- MnMgGe, (001) surface slab, ≈13 Å thick, Mg → Cd substitution at the outermost Mg sites: PBEsol net magnetization 0.66 μ_B/atom
- Al2CuIr, (110) surface slab, thickness t ≈ 8 Å: PBE DOS near E_F (about ±0.2 eV) 0.422 states/eV per atom
- GaIn2LuO6 in R3, neutral lutetium interstitial (Lu(i)), relative to the pure elements, supercell of 40 atoms: r2SCAN ΔE_f 1.84 eV
- SnZrSrBaO6 in Pmmm: LDA (remark: doubtful: the cell and its end members may not have kept one structure) mixing enthalpy with respect to P4/mmm Ba2ZrSnO6 and P4/mmm Sr2ZrSnO6 1.599 meV atom⁻¹
- chromium sulfide bromide in Pmmn, ultrathin sheet, 1L: HSE06 highest spin moment of any atom 3.096 μ_B
- In3B2AlSb6 in P2: PBEsol DOS near E_F (about ±0.4 eV) 0.102 states/eV per atom
- IrSbS in Pmn21, (010) face, t_film = 9.8 Å: PET-OMat-S (machine-learned potential) surface formation energy 1.64 J/m²
- AgCa2Ge in Amm2, (010) face, t_film = 3.9 Å: PET-OMAD-S (machine-learned potential) surface formation energy 0.67 J/m²
- In2TeSe in P3m1, ultrathin sheet, 2 ML: HSE06@PBE ionization potential (IP) 5.50 eV
- fluorite-type CoSi2 in Fm-3m, (110) surface, 3.8 Å film: PBE E_vac − E_F 4.57 eV [experiment: CoSi2 (Fm-3m): work function 4.4 eV (approximate mid-value of reported values)]
- AlInN2 in P3m1, neutral nitrogen vacancy (VN) (next to 3 Al and 1 In), relative to the pure elements, supercell of 36 atoms: PET-OMat-S (machine-learned potential) ΔE_f 3.03 eV
- PbTaSe2 in P-6m2, (11-20) face, t_film = 5.2 Å: PBE nearest-neighbor distance averaged over all atoms 2.675 angstrom, separation of the film's two opposite outermost atomic planes 3.889 angstrom, shortest interatomic distance d_min 2.502 angstrom
- defect chalcopyrite zinc thiogallate in I-4, neutral zinc vacancy (VZn), relative to the pure elements, supercell of 35 atoms: PET-OMat-S (machine-learned potential) ΔE_f 3.92 eV
- Sn2SSe3 in P3m1, Bi substituting for Sn (next to 6 Se), 12.5% Bi: PBE+D3(BJ) cell length a 3.822 angstrom, c lattice constant 11.91 angstrom, mean distance between the dopant and its 6 nearest neighbours 2.834 angstrom, change in cell volume per atom 1.338 %
- Al4RuOs in C2/m: PBEsol cell volume per atom 13.8 Å³ per atom
- Mg3Sb2 in P-3m1, neutral Mg vacancy (6-fold site), 45-atom cell, Mg-rich: PBEsol ΔE_f 1.84 eV